DFT results

At the r2SCAN level, a Rh_{Mg} center in magnesium oxide shows a Bader charge of the Rh atom (defect charge +3) of 1.74 e, a Bader charge of the Rh atom (defect charge +2) of 1.54 e, a Bader charge of the Rh atom (defect charge +1) of 1.22 e, a Bader charge of the Rh atom (defect charge 0) of 0.85 e and a Bader charge of the Rh atom (defect charge -1) of 0.41 e. At the r2SCAN level, a Rh_{La} center in hexagonal lanthanum oxide [P-3m1] shows a Bader charge of the Rh atom (defect charge -2) of 0.47 e and a Bader charge of the Rh atom (defect charge -4) of -0.35 e.